First-principles data

| Formula | Space group | Case | Theory | Remark | Result |
|---|---|---|---|---|---|
| Ta in place of Ti at the 180° domain wall on (100) in tetragonal BaTiO3 | - | with a and b clamped to SrTiO3, charge +1, defect at (0.5, 0.5, 0.5) of the non-polar parent's cell, one defect per 65 Å² of wall, wall moving held flat | HSE06 on r2SCAN+rVV10 geometries | not checked against measurements; may not be converged with the cell's length | domain-wall motion barrier without the defect, for the same wall area 0.413 eV |
| substitutional C on one Al site 2.3 Å below the Al-terminated θ-CuAl2(001) surface | - | C shifts off the site during geometry optimization | r2SCAN+rVV10 on rescaled rev-vdW-DF2 geometries | the same calculation in rev-vdW-DF2 missed its lab check on pure metals; a whole plane shifted sideways, so it may depend on the slab's size; metastable, as a structure with a displaced host atom lies lower | ΔEf(C_Al) vs. CH4(g) − 2 H2(g) and solid Al 3.74 eV; E_segr from a like site at 4.7 Å depth to this site (negative if exothermic) -0.01 eV |
| wurtzite AlN co-doped with In (4.17% of cation sites) and Gd (4.17% of cation sites) | - | no applied stress, one SQS realization with cell contents Al44In2Gd2N48 | DFT (PBEsol) | the same calculation in r2SCAN+rVV10 missed its lab check | squared thickness-mode coupling factor k_t² 7.7 % |
| hydroxylated α-cristobalite SiO2(101) (single silanols, 4.9 OH/nm²) | - | Cl atom (in AlCl3HHfO2; bonded to Hf; accepting 2 H bonds from O) of the adsorbed product of the step Al-O-H* + HfCl4 → Al-O-HfCl3* + HCl (earlier: AlMe3 monomer binds at O-H and loses Me as CH4, then H2O replaces the grafted group's Me with OH, releasing CH4 (twice)), surface concentration Γ = 0.61 nm⁻² | r2SCAN on r2SCAN+rVV10 geometries | the product may have lower forms | ground-state q_Bader(Cl) -0.69 e; Bader charge of Cl with the core hole (hole charge included) 0.05 e; Bader electrons gained by the adsorbate upon core-hole creation (overestimates the charge transfer) 0.13 |
| substitutional S on the Sn site in a freestanding puckered SnS monolayer | - | - | r2SCAN+rVV10+SOC | the same atoms are lower as another defect; one charge is never the lowest in HSE06 (negative U); an unsure charge correction; such values missed their lab check | (2−/−) level relative to the valence band maximum 0.79 eV; (2−/−) level's depth below the conduction band minimum 0.99 eV; position of the -1/-2 defect transition level relative to E_vac -4.17 eV |
| TS of WF6(g) + Si(OCH3)(OSiH3)3(g) → W(OSi(OSiH3)3)F5(g) + CH3F(g) | - | singlet path; second reactant: a molecular model of a methoxy group; surface modeled: silica | ωB97X-D3(BJ) | - | interatomic distance R(W-F) of the cleaving bond 2.01 Å; order of the breaking tungsten-fluorine bond from Mayer analysis 0.64; interatomic distance R(C-O) of the cleaving bond 2.10 Å; order of the breaking carbon-oxygen bond from Mayer analysis 0.27; W-O distance (forming bond) 1.99 Å; Mayer's bond order for the nascent tungsten-oxygen bond 0.75 |
| gas-phase dissociative ionization e⁻ + AlH(vinyl) → Al(vinyl)⁺ + H + 2 e⁻ | - | - | B2GP-PLYP-D3(BJ)//ωB97X-D3(BJ) | not checked against measurements | thermochemical threshold Eth(0 K) 9.67 eV |
| alpha-Ga2O3 | R-3c | Mo on Ga's site, charge +3, no free-carrier scattering, 1e20 defects/cm³ | PBEsol (partly with r2SCAN force constants) + T-matrix and Boltzmann transport | the same calculation in r2SCAN missed its lab check on dopants that give free carriers; the defect's scattering is probably a little low; the change in the bonds probably reaches beyond the atoms calculated | average phonon-defect scattering rate at 1.5 THz due to force-constant changes only 5.1 ns⁻¹; average phonon-defect scattering rate at 2 THz due to force-constant changes only 23 ns⁻¹; average phonon-defect scattering rate at 3 THz due to force-constant changes only 160 ns⁻¹; average phonon-defect scattering rate at 4 THz due to force-constant changes only 110 ns⁻¹; average phonon-defect scattering rate at 6 THz due to force-constant changes only 130 ns⁻¹; average phonon-defect scattering rate at 8 THz due to force-constant changes only 140 ns⁻¹ |
| 4-atom gold cluster supported on hydroxylated α-Al2O3(0001) bearing 15.3 bridging OH per square nanometre | - | putative global minimum, unreacted with the surface | HSE06+D3(BJ)//r2SCAN+rVV10 | the same calculation in r2SCAN+rVV10 missed its lab check | binding energy per atom relative to isolated adatoms (positive = bound) 1.28 eV; Eb/n relative to isolated gas-phase atoms (positive = bound) 2.06 eV; fragmentation energy into adsorbed clusters of 2 and 2 atoms 0.79 eV |
| neutral Kr atom interacting with a neutral Cs atom in vacuum | - | head-on impact, CM-frame energies, lowest electronic state obtained | scalar-relativistic PBE0 | not checked against measurements | minimum internuclear distance at a collision energy of 1000 eV 0.697 Å; minimum internuclear distance at a collision energy of 3000 eV 0.4889 Å |
| COOH* → CO2* + H* on Mo(110) | - | - | harmonic transition-state theory on RPBE//rev-vdW-DF2 | - | log10 k_fwd (s⁻¹) at 200 °C 5.8; log10 k_fwd (s⁻¹) at 300 °C 7.0; log10 k_fwd (s⁻¹) at 400 °C 7.9; 300 °C reverse rate constant per site at unit coverages, log10(k/s⁻¹) 0.6 |
| vanadium on Hf's site in free-standing monolayer 1T-HfS2 | - | - | r2SCAN+rVV10+SOC | such values missed their lab check | (0/2+) level relative to the valence band maximum -0.49 eV; (0/2+) level's depth below the conduction band minimum 2.05 eV; position of the +2/0 defect transition level relative to E_vac -7.13 eV |
| the reaction Ru(cyclo[C(CHCH3)CHCHCHCH])* → Ru* + cyclo[C(CHCH3)CHCHCHCH]* on Al-terminated RuAl(100) precovered with 7.4 Al per nm² | - | 1.07 nm² cell | harmonic transition-state theory on rev-vdW-DF2 | this method missed its lab check on clean surfaces' barriers; an adsorbed state may be short-lived; a lower path, on which other bonds change too, may exist; only an estimate, as no saddle converged | 300 °C reverse rate constant per site at unit coverages, log10(k/s⁻¹) 4.8 |
| 3R-MoS2 | R3m | Ge on S's site, on the 3a site with 3 Mo neighbours at a mean 2.40 Å | hybrid DFT (HSE06) | - | most positive stable charge 0.00 e; lowest stable charge state -2 e |
| the gas-phase dissociative ionization e⁻ + SnF2(NH2) → SnF(NH2)⁺ + F + 2 e⁻ | - | - | PBE0-D3(BJ)//ωB97X-D3(BJ) | not checked against measurements | thermochemical threshold Eth(0 K) 11.91 eV |
| gaseous InCl3(PH3) | - | - | PBE0-D3(BJ) | - | permanent electric dipole moment 5.82 D; HOMO eigenvalue -8.77 eV; calculated HOMO-LUMO separation 6.83 eV; ZPE correction to the electronic energy 78.2 kJ mol⁻¹; S⦵(298 K) 416 J/(mol K); harmonic frequency of the mode with the highest IR intensity 372 cm-1 |